Computed values

CaMg5La2 in C2/m, neutral Mg vacancy (next to 4 Ca and 8 Mg), 32-atom cell, from the pure elements / optB88-vdW (remark: doubtful: it includes the strain energy of another functional's geometry) / ΔEf: 1.39 eV
La3Rh2Pt7 in #12, point defect V(Rh)^{0}, 36-atom supercell, referenced to the pure elements / MACE-MPA-0 (machine-learned potential) / ΔEf: 0.63 eV
InGa3P3As in Pm, neutral P-on-In antisite, 32-atom cell, from the pure elements / MS1 (remark: doubtful: it includes the strain energy of another functional's geometry) / ΔEf: 2.17 eV
PtSSe in #156, point defect Pt(Se)^{0} (site 2 of 3), 36-atom supercell, referenced to the pure elements / rev-vdW-DF2 / ΔEf: 0.91 eV
Sc2Rh5GaB2 in #127, point defect Ga(Rh)^{0} (14-fold site), 40-atom supercell, referenced to the pure elements / DFT-HSE06 (remark: doubtful: it includes the strain energy of another functional's geometry) / ΔEf: 2.67 eV
ZrIn2Al in I4/mmm, neutral Al interstitial, 36-atom cell, from the pure elements / PET-MAD-S 1.6 (machine-learned potential) / ΔEf: 2.11 eV
KNa4I5 in Immm, neutral I vacancy (site 2 of 3), 30-atom cell, from the pure elements / SOGGA / ΔEf: 3.56 eV
Ru in R-3m, neutral Ru vacancy (site 2 of 2), 36-atom cell, from the pure elements / EAM (force field) / ΔEf: 1.85 eV